Calculations on tetragonal MgSc2Co in P4/mmm with PBEsol yield a formation energy of -0.23 eV per atom.